First-principles data

1. KMg2BiTe (space group I4mm, No. 107), temperature: 300: Boltzmann equation in r²SCAN+rVV10 mean phonon thermal conductivity κph at 300 K calculated using r2SCAN with van der Waals corrections 1.33 W m⁻¹ K⁻¹
2. Mn2SnSeS3 (space group Amm2): r²SCAN+rVV10 mean atomic volume 20.4 Å3/atom
3. scheelite-type CaSeO4: r²SCAN+rVV10 density 4.15 g cm⁻³, energy relative to the most stable decomposition products -124 meV/atom, cohesive energy 4.60 eV per atom; vs expt.: density 3.93 g/cm³ (tetragonal)
4. fcc Ga: r²SCAN density 6.43 g cm⁻³, cohesive energy 2.69 eV per atom, total density of states (TDOS) at EF 0.379 per eV per atom; vs expt.: Ga (alpha (A11), Cmce): density 5.91 g/cm³; Ga (phase not stated): cohesive energy 66 kcal/mol, or 2.86 eV per atom (heat of vaporization to atoms)
5. RbAgZnTe2 (space group P21/c, No. 14): r²SCAN+rVV10 density 5.75 g cm⁻³, energy relative to the most stable decomposition products 11 meV/atom, cohesive energy 2.80 eV per atom
6. Ca2PI (space group R-3m, No. 166): r²SCAN density 3.32 g cm⁻³, energy relative to the most stable decomposition products -61 meV/atom, cohesive energy 3.84 eV per atom
7. CaAl4 (space group I4/mmm), wavelength: 260, thickness: 10: r²SCAN smallest principal plasma frequency ħω_p 2.94 eV, principal plasma energy ratio ħω_p,mid/ħω_p,max 1, power reflection coefficient at 260 nm 72 %, quasi-static Q_LSPR (−ε1/ε2) at 260 nm 1.66, lightness index L* 82, CIELAB a* 2
8. BaCdSbH (space group P-3m1, No. 164): r²SCAN mean atomic volume 26.5 Å3/atom
9. Ca5Hf2Ta2N8 (space group P-3m1, No. 164): r²SCAN+rVV10 net magnetic moment μ 0.00 μB per atom
10. Co2CrO6 (space group C2/m, No. 12): r²SCAN net magnetic moment μ 0.00 μB per atom
11. RbHg(CO3)F (space group P-6, No. 174): HSE calculated band gap Eg 3.35 eV
12. YRu2B2 (space group Fddd, No. 70), temperature: 1200: PET-MAD thermal expansion anisotropy (α_max − α_min along the cell axes) from 300 K to 1200 K in MD with a universal potential 38.4 ppm/K